HSE06 hybrid DFT predicts that rhombohedral Cu1 Lu1 Se2 [#166] has a calculated lowest direct bandgap of 3.464 eV.
r2SCAN meta-GGA gives rhombohedral Ni3 Pt1 Sr2 [#166] a lowest zone-centre optic mode frequency (negative when imaginary) of 82.44 cm^-1.
DFT-LDA gives cubic Al2 C1 La6 O1 [#225] an electronic density of states near the Fermi level (within about 0.4 eV) of 0.607 states/eV per atom, a G$_{VRH}$ of 42.26 GPa, an E$_{VRH}$ of 106.0 GPa, a highest Γ-point phonon frequency of the simulation cell of 405.1 cm^-1, an isotropic Poisson ratio (VRH) of 0.254 and a longitudinal sound speed in the polycrystalline material of 4.614 km s⁻¹.
r2SCAN meta-GGA predicts that Mg2Sc2MoWO8 [C2/m] (+1.5% uniaxial strain along [010]) (remark: not the ground state) has a net magnetic moment μ of 0.00 Bohr magnetons per atom.